SiH3SiH2SiH2 adsorbed on Si-terminated MnP-type RhSi(011) (axes b < a < c) precovered with 12.6 Si per nm², 1.58 nm² cell by rev-vdW-DF2 (remark: this method missed its lab check on clean surfaces; the search may have missed a lower arrangement of the layer) => formation energy referenced to gas-phase SiH4 and H2 -0.83 eV, ΔΔE_ads vs. clean surface (positive = weaker binding) 1.02 eV
atomic O coadsorbed with 3.7 preadsorbed CHC per nm² on Rh(211), 1.07 nm² cell by RPBE//rev-vdW-DF2 (remark: the same calculation in rev-vdW-DF2 missed its lab check on clean surfaces) => formation energy referenced to gas-phase H2O and H2 0.84 eV, ΔΔE_ads vs. clean surface (positive = weaker binding) 0.47 eV
CH2OH on Ru(0001) with 1.3 hfac nm⁻² preadsorbed, 1.59 nm² cell, hfac: hexafluoroacetylacetonate by optB88-vdW//rev-vdW-DF2 (remark: the same calculation in rev-vdW-DF2 missed its lab check on clean surfaces) => ΔE_form with CH4, H2O and H2 gases as the energy reference 0.45 eV
atomic H on N(CH3)2-precovered (3.0 nm⁻²) Al/Rh-terminated RhAl(110), 1.01 nm² cell by r²SCAN+rVV10//rev-vdW-DF2 (remark: the same calculation in rev-vdW-DF2 missed its lab check on clean surfaces) => formation energy with H2(g) as the reference state -0.60 eV, ΔΔE_ads vs. clean surface (positive = weaker binding) 0.00 eV
SiHCl2 adsorbed on Si-terminated Mo3Si(110) precovered with 3.0 CO per nm², 1.35 nm² cell by rev-vdW-DF2 (remark: this method missed its lab check on clean surfaces) => ΔE_form with HCl, SiH4 and H2 gases as the energy reference -2.81 eV, ΔΔE_ads vs. clean surface (positive = weaker binding) 0.04 eV
Al(N(CH3)2)(Me-amd) adsorbed on Al/Cu-terminated η2-CuAl(001) (axes b < c < a), Me-amd: N,N'-dimethylacetamidinate by RPBE//rev-vdW-DF2 (remark: the same calculation in rev-vdW-DF2 missed its lab check) => ΔE_form (ref. Al(s), CH4(g), NH3(g), H2(g)) 6.05 eV
atomic N adsorbed on Mo(110) precovered with 1.1 PhMe per nm², 1.75 nm² cell by RPBE//rev-vdW-DF2 (remark: the same calculation in rev-vdW-DF2 missed its lab check on clean surfaces) => formation energy referenced to gas-phase NH3 and H2 -0.58 eV
an N vacancy near the interface of SiO2 on Si3N4 (model 2), 6.3 Å into the amorphous Si3N4 from interface 2, at a site bonded to 3 Si, Fermi level at the VBM of amorphous Si3N4, against N2 molecules by HISS (remark: one site in one model; not checked against measurements) => defect formation energy in charge state +2 -0.07 eV, defect formation energy in charge state +1 1.40 eV, defect formation energy in charge state 0 3.36 eV, defect formation energy in charge state -1 6.61 eV
atomic C adsorbed on Al-terminated γ-TiAl(110) precovered with 15.3 Al per nm², 1.37 nm² cell by RPBE//rev-vdW-DF2 (remark: the same calculation in rev-vdW-DF2 missed its lab check on clean surfaces) => formation energy referenced to gas-phase CH4 and H2 1.74 eV, ΔΔE_ads vs. clean surface (positive = weaker binding) 0.10 eV
Cl on O's site in amorphous In-Ga oxide (In:Ga = 2:1), at an O site originally bonded to Ga at 1.87 Å, Ga at 1.89 Å, In at 2.41 Å, In at 2.47 Å, Fermi level at the conduction band minimum, against ½Cl2 and ½O2 by HSE06 (remark: a learned potential made the glass; not checked against measurements; one site in one model; includes a lasting rearrangement of the glass) => formation energy in charge state +1 1.91 eV
interface-adjacent As vacancy in the Al2O3/In0.5Ga0.5As(001) heterostructure with a cation-terminated In0.5Ga0.5As surface, 4.9 Å into the In0.5Ga0.5As from interface 1, the upper cation-terminated (001) face of In0.5Ga0.5As against Al2O3, at a site bonded to 2 Ga + 2 In, Fermi level at the VBM of In0.5Ga0.5As, against grey As by HSE06 (remark: one site in one model; includes a wider rearrangement of the stack; not checked against measurements) => defect formation energy in charge state +1 2.14 eV, defect formation energy in charge state -2 4.84 eV
OH adsorbed on the Ir(111) surface with 1.2 preadsorbed EtCp ligands per nm², 1.61 nm² cell by r²SCAN+rVV10//rev-vdW-DF2 (remark: the same calculation in rev-vdW-DF2 missed its lab check on clean surfaces) => formation energy referenced to gas-phase H2O and H2 0.06 eV